We ran HSEsol on CuZn<sub>2</sub>Te<sub>2</sub>I (space group P3m1) and found that its mean atomic volume is 27.7 Å3/atom.

We ran r2SCAN on PtHfO4 (space group Pmn21) and found that its r²SCAN fraction of the positive part of CTE(300 K) compensated by modes with γ<sub>i</sub> < 0 is 9 % and its mean linear thermal expansion coefficient at 300 K within the full quasi-harmonic approximation (r2SCAN) is 3.7 10⁻⁶/K.

We ran HSEsol on Cr<sub>4</sub>Ti<sub>5</sub>GeO<sub>18</sub> (space group P-1) and found that its mean atomic volume is 9.8 Å3/atom.

When Zr<sub>3</sub>RuC (space group P4/mmm) (spin-orbit: if heavy) is calculated with r2SCAN, the electrical resistivity due to phonon scattering at 300 K in the direction of highest conductivity (r²SCAN plus any spin-orbit coupling correction) is 46.89 μΩ·cm, the resistivity anisotropy ρ<sub>max</sub>/ρ<sub>min</sub> (r2SCAN, with any spin-orbit correction) is 1.22, the r2SCAN Ziman electron-phonon resistivity at 77 K, SOC-corrected where applicable is 5.63 μΩ·cm, the d ln ρ<sub>e</sub>-ph/dT at T = 300 K (r2SCAN, SOC-corrected where applicable) is 0.410 % per K, the electron transport relaxation time τ<sub>tr</sub> at 300 K (Drude model, r2SCAN, incl. any SOC correction) is 7.4 fs and the ω<sub>p</sub> (r2SCAN + SOC correction, if any) is 3.64 eV.